| crystal | symmetry | case | method | remark | surface formation energy [J/m2] |
|---|---|---|---|---|---|
| LaIrSbO | P4/nmm | (100) surface, 12.6 Å film | HSEsol+SOC | doubtful: it includes the strain energy of another functional's geometry | 1.14 |
| Pb4SnTe5 | I4/mmm | (100) surface, 9.1 Å film | r²SCAN+rVV10 | - | 0.40 |
| cubic NiRh₃ | Pm3̄m | (111)-oriented surface, 10.7 Å thin film | r2SCAN | doubtful: it includes the strain energy of another functional's geometry | 2.01 |
| tetragonal Y₃CBi | P4/mbm | (101)-oriented surface, 7.9 Å thin film | PET-OMat-S (machine-learned potential) | - | 0.93 |
| KHfO3 | C2/c | (110) surface, 7.7 Å film | LAK | doubtful: it includes the strain energy of another functional's geometry | 0.40 |
| tetragonal CrBaS₂ | P4/nmm | (100)-oriented surface, 6.8 Å thin film | HISS | doubtful: it includes the strain energy of another functional's geometry | 0.62 |
| Mg2CoSn | P63/mmc | (11-20) surface, 8.8 Å film | N12 | doubtful: it includes the strain energy of another functional's geometry | 1.30 |
| rhombohedral YNaSSe | R3m | (112̄0)-oriented surface, 8.0 Å thin film | r²SCAN+D3(BJ)-ATM | - | 0.94 |
| Au3In2Bi2 | C2/m | (001) surface, 5.7 Å film | HSE06 | doubtful: it includes the strain energy of another functional's geometry | 0.22 |
| rhombohedral ZnIrSr₂ | R3m | (112̄0)-oriented surface, 10.8 Å thin film | r²SCAN+SOC | doubtful: it includes the strain energy of another functional's geometry | 0.75 |
| monoclinic Sc₂Se₃ | P2₁/m | (010)-oriented surface, 5.7 Å thin film | PBEsol | - | 0.84 |
| cubic PtRb₂H₆ | Fm3̄m | (110)-oriented surface, 11.9 Å thin film | PBEsol | - | 0.20 |